First-principles data

Formula & Space group & System & Theory & Result & experiment \\
\hline
Y$_2$CuO$_4$ & Cmce, no. 64 & - & r2SCAN+U & crystallographic density D$_x$ 5.77 g/cc; ΔE vs. competing phases 23 meV/atom & - \\
Mg2VO3 & Cm & - & r2SCAN+U & crystallographic density D$_x$ 4.27 g/cc; ΔE vs. competing phases 6 meV/atom & - \\
AcAgO$_2$ & R$\bar{3}$m, no. 166 & - & r2SCAN meta-GGA & crystallographic density D$_x$ 7.18 g/cc; ΔE vs. competing phases 47 meV/atom; atomisation energy per atom 5.34 eV per atom & - \\
Zn$_3$MoO$_5$ & P1, no. 1 & - & r2SCAN meta-GGA & crystallographic density D$_x$ 5.97 g/cc; ΔE vs. competing phases 70 meV/atom; atomisation energy per atom 4.43 eV per atom; density of states at the Fermi level 0.06 per eV per atom & - \\
CrRu & Pmma, no. 51 & - & r2SCAN meta-GGA & crystallographic density D$_x$ 9.61 g/cc; ΔE vs. competing phases 133 meV/atom; atomisation energy per atom 4.76 eV per atom; density of states at the Fermi level 1.12 per eV per atom & - \\
Zn3NiTe5 & P21 & - & r2SCAN+rVV10 & crystallographic density D$_x$ 6.24 g/cc; ΔE vs. competing phases 64 meV/atom; atomisation energy per atom 2.87 eV per atom; density of states at the Fermi level 0.22 per eV per atom & - \\
NaTaWN$_4$ & P$\bar{1}$, no. 2 & - & r2SCAN+rVV10 & crystallographic density D$_x$ 8.00 g/cc; ΔE vs. competing phases 44 meV/atom; atomisation energy per atom 6.14 eV per atom & - \\
Cu$_2$GeMoO$_6$ & P$\bar{1}$, no. 2 & - & r2SCAN meta-GGA & crystallographic density D$_x$ 5.65 g/cc; atomisation energy per atom 4.95 eV per atom & - \\
CoMoNi2O6 & R3 & - & r2SCAN+U & crystallographic density D$_x$ 5.91 g/cc; ΔE vs. competing phases 75 meV/atom & - \\
Ba$_3$Si$_2$B$_6$O$_{16}$ & P$\bar{1}$, no. 2 & - & r2SCAN meta-GGA & crystallographic density D$_x$ 4.22 g/cc; ΔE vs. competing phases -18 meV/atom; atomisation energy per atom 6.60 eV per atom & - \\
Ti$_3$Mn$_2$FeN & Fd$\bar{3}$m, no. 227 & - & DFT (PBEsol) & crystallographic density D$_x$ 6.53 g/cc; ΔE vs. competing phases 53 meV/atom; density of states at the Fermi level 0.59 per eV per atom & - \\
Cu$_3$Re$_4$O$_{12}$ & Im$\bar{3}$, no. 204 & - & r2SCAN+U & crystallographic density D$_x$ 9.14 g/cc; ΔE vs. competing phases 145 meV/atom; density of states at the Fermi level 0.24 per eV per atom & - \\
Ru2Cu3 & C2/m & - & r2SCAN meta-GGA & crystallographic density D$_x$ 10.61 g/cc; ΔE vs. competing phases 32 meV/atom; atomisation energy per atom 4.82 eV per atom; density of states at the Fermi level 0.51 per eV per atom & - \\
Lu$_2$In$_3$P$_5$ & Cmc2$_1$, no. 36 & - & r2SCAN+rVV10 & crystallographic density D$_x$ 5.26 g/cc; ΔE vs. competing phases 277 meV/atom; atomisation energy per atom 4.14 eV per atom & - \\
Mn$_3$Pd$_4$In & Pmma, no. 51 & - & r2SCAN meta-GGA & crystallographic density D$_x$ 9.42 g/cc; ΔE vs. competing phases 44 meV/atom; atomisation energy per atom 4.07 eV per atom; density of states at the Fermi level 0.27 per eV per atom & - \\
Mn$_3$Be & Fm$\bar{3}$m, no. 225 & - & r2SCAN meta-GGA & crystallographic density D$_x$ 5.61 g/cc; ΔE vs. competing phases 106 meV/atom; atomisation energy per atom 3.36 eV per atom; density of states at the Fermi level 0.64 per eV per atom & - \\
CoSc$_2$VN$_4$ & P2$_1$/c, no. 14 & - & r2SCAN meta-GGA & crystallographic density D$_x$ 5.43 g/cc; ΔE vs. competing phases 94 meV/atom; atomisation energy per atom 5.91 eV per atom; density of states at the Fermi level 0.03 per eV per atom & - \\
SrZnO & P4/nmm, no. 129 & - & r2SCAN meta-GGA & crystallographic density D$_x$ 5.70 g/cc; ΔE vs. competing phases 53 meV/atom; atomisation energy per atom 3.98 eV per atom; density of states at the Fermi level 0.10 per eV per atom & - \\
RhSbTeO$_6$ & P31c, no. 159 & - & r2SCAN+rVV10 & crystallographic density D$_x$ 6.87 g/cc; ΔE vs. competing phases 114 meV/atom; atomisation energy per atom 4.30 eV per atom & - \\
Mo$_3$B$_2$N$_6$ & Cmcm, no. 63 & spin-paired calculation & r2SCAN meta-GGA & crystallographic density D$_x$ 6.29 g/cc; atomisation energy per atom 5.86 eV per atom & - \\
Ni$_2$FeSbO$_6$ & R3, no. 146 & - & r2SCAN+U & crystallographic density D$_x$ 6.20 g/cc; ΔE vs. competing phases 21 meV/atom & - \\
Na$_6$Mn$_2$AlO$_3$F$_7$ & P3m1, no. 156 & - & r2SCAN+U & crystallographic density D$_x$ 3.26 g/cc; ΔE vs. competing phases 36 meV/atom & - \\
Li3WO4(OH) & P-1 & - & r2SCAN meta-GGA & crystallographic density D$_x$ 5.03 g/cc; ΔE vs. competing phases 9 meV/atom; atomisation energy per atom 5.12 eV per atom & - \\
rock-salt GeSe & Fm$\bar{3}$m, no. 225 & - & DFT (PBEsol) & crystallographic density D$_x$ 5.85 g/cc; ΔE vs. competing phases 12 meV/atom; density of states at the Fermi level 0.01 per eV per atom & GeSe (orthorhombic, Pnma): density = 5.6 g/cm³ (298 K) \\
Zn2ZrS4 & P3m1 & - & r2SCAN+rVV10 & crystallographic density D$_x$ 3.98 g/cc; ΔE vs. competing phases 21 meV/atom; atomisation energy per atom 4.40 eV per atom; density of states at the Fermi level 0.05 per eV per atom & - \\
SiN2O7 & P-1 & - & r2SCAN+rVV10 & crystallographic density D$_x$ 2.17 g/cc; ΔE vs. competing phases 21 meV/atom; atomisation energy per atom 4.48 eV per atom & - \\
Mn$_4$Ir$_2$Ga$_2$C & P4/mmm, no. 123 & - & r2SCAN meta-GGA & crystallographic density D$_x$ 10.26 g/cc; atomisation energy per atom 4.78 eV per atom; density of states at the Fermi level 0.248 per eV per atom & - \\
GaSnF7 & C2221 & - & r2SCAN+U+rVV10 & crystallographic density D$_x$ 4.97 g/cc & - \\
Bi$_2$MnHfS$_6$ & P2$_1$/c, no. 14 & - & r2SCAN+rVV10 & crystallographic density D$_x$ 6.12 g/cc; ΔE vs. competing phases 23 meV/atom; atomisation energy per atom 4.34 eV per atom & - \\
AlO(OH) & Pmn2$_1$, no. 31 & - & r2SCAN+rVV10 & crystallographic density D$_x$ 3.56 g/cc; ΔE vs. competing phases 23 meV/atom; atomisation energy per atom 5.47 eV per atom & density = 3.533 g/cm³ (δ) \\
Cr5C2Se & P21 & - & r2SCAN meta-GGA & crystallographic density D$_x$ 5.87 g/cc; ΔE vs. competing phases 82 meV/atom; atomisation energy per atom 4.50 eV per atom; density of states at the Fermi level 0.26 per eV per atom & - \\
Y3AlSb4 & Amm2 & - & r2SCAN+rVV10 & crystallographic density D$_x$ 5.36 g/cc; ΔE vs. competing phases 171 meV/atom; atomisation energy per atom 4.44 eV per atom; density of states at the Fermi level 0.22 per eV per atom & - \\